Simulation summary

Compound & Space group & System & Functional & Remark & Result & experiment \\
\hline
sodium thallium gallium fluoride NaTl$_{2}$GaF$_{6}$ & P$\bar{3}$m1 & - & PBEsol & doubtful & direction-averaged hole mass m$_{h}$ (harmonic mean) 2.075 m₀ & - \\
lithium titanium ruthenium phosphide LiTiRuP & F$\bar{4}$3m & - & PBEsol & - & cell volume per atom 12.4 A^3/atom & - \\
BiAuOSe & Cmme & at the lattice parameters of YAuOSe & r2SCAN & doubtful: the gap is so narrow that the bands may be crossed or inverted & calculated electronic band gap 0.03 eV & - \\
In$_{3}$GaN$_{2}$As$_{2}$ & Cm & biaxial ε$_{∥}$ = -1%, (010) plane & r2SCAN & - & cell parameter a 12.26 Å; unit-cell edge length b 3.877 Å; cell length c 6.676 Å; calculated density 6.277 g/cm³; mean NN distance 2.189 Å; shortest bond length from N to its first coordination sphere 1.974 Å & - \\
Sb$_{2}$InGaS$_{6}$ & R3 & - & LDA & doubtful: the cell and its end members may not have kept one structure & formation energy referenced to the R3c phases of SbInS$_{3}$ and SbGaS$_{3}$ 4.378 meV atom⁻¹ & - \\
zinc metasilicate & Ibam & - & HSE06 & - & calculated electronic band gap 5.40 eV & - \\
chalcopyrite beryllium silicon nitride & - & biaxial ε$_{∥}$ = +1.5%, (100) plane & PBEsol & - & calculated electronic band gap 3.28 eV & - \\
K2NaZnF6 & I4/m & - & LDA & - & calculated electronic band gap 0.00 eV & - \\
magnesium zinc arsenide Mg$_{2}$ZnAs$_{2}$ & P3m1 & biaxial ε$_{∥}$ = -1.5%, (0001) plane & PBEsol & - & calculated minimum direct band gap 0.793 eV & - \\
Zr-V-Mo compound Zr$_{2}$VMo & Fm$\bar{3}$m & - & HSE06 & not the ground state & N(E) within ~0.2 eV of E$_{F}$ 0.703 states/eV per atom; near-E$_{F}$ spin polarization -17.74 %; max. atomic spin moment m$_{s}$ 2.852 μB & - \\
EuGe2-type barium disilicide & - & biaxial ε$_{∥}$ = -2.25%, (11$\bar{2}$0) plane & SCAN+rVV10 & - & calculated electronic band gap 0.00 eV & unstrained BaSi2 (Pnma): band gap 1.3 eV \\
La-Y-Nb-Ru compound LaYNb$_{4}$Ru$_{6}$ & I4/mmm & - & HSE06 & - & calculated electronic band gap 0.00 eV & - \\
Nb$_{3}$TiCN$_{3}$ & P4mm & - & PET-OMAD-S (machine-learned potential) & - & wavenumber of the lowest-lying optical phonon at the Brillouin zone centre (negative if imaginary) 110.6 cm^-1 & - \\
KSr2InBr6 & R3 & - & MACE-MPA-0 (machine-learned potential) & - & C44 8.54 GPa; Poisson's ratio ν$_{H}$ in the Hill approximation 0.345; longitudinal wave velocity of the polycrystalline aggregate 2.781 km s⁻¹; transverse wave speed c$_{T}$ in a polycrystalline solid 1.351 km s⁻¹; Debye temperature from elastic wave velocities 131.9 K & - \\
Co-Zn-Sn compound Co$_{2}$ZnSn & Fm$\bar{3}$m & biaxial ε$_{∥}$ = +0.8%, (110) plane & r2SCAN & - & cell volume per atom 13.3 A^3/atom & - \\
calcium lutetium gallium silicide CaLuGaSi & Amm2 & - & PBEsol & doubtful & mean Fermi velocity ⟨v$_{F}$⟩ 3.109 10⁵ m/s & - \\
zirconium niobium molybdenum carbide Zr$_{2}$NbMoC$_{3}$ & R3m & at the lattice parameters of Ta$_{2}$NbMoC$_{3}$ & r²SCAN+D3(BJ)+SOC & - & calculated electronic band gap 0.00 eV & - \\
Sr-Ca-Zn-Ga compound SrCaZnGa & F$\bar{4}$3m & at the lattice parameters of SrCaMgGa & r2SCAN & - & bulk resistivity at room temperature 35.8 uOhm cm & - \\
SnGe4 & R3m & - & r2SCAN & without LO-TO splitting & highest phonon wavenumber at q = 0 (without LO–TO splitting) 282 cm^-1 & - \\
Lu4N3 & I4/mmm & - & PBEsol & - & bulk resistivity at room temperature 25.5 uOhm cm & - \\
Hg4SiGe3 & R3m & on the lattice of Sn4SiGe3 & r2SCAN & without LO-TO splitting & highest phonon wavenumber at q = 0 (without LO–TO splitting) 297 cm^-1 & - \\
Ru-Ni-Ag-Al compound RuNi$_{2}$AgAl$_{4}$ & P4/mmm & - & SevenNet-0 (machine-learned potential) & - & wavenumber of the lowest-lying optical phonon at the Brillouin zone centre (negative if imaginary) 58.34 cm^-1 & - \\
Ti3AlC & Pm-3m & - & LDA & - & formation enthalpy -0.65 eV atom⁻¹ & - \\
zinc-blende magnesium selenide & F$\bar{4}$3m & biaxial ε$_{∥}$ = +2.4%, (001) plane & HSE06 & - & calculated electronic band gap 3.47 eV & unstrained MgSe (zincblende, F-43m): band gap 4.0 eV \\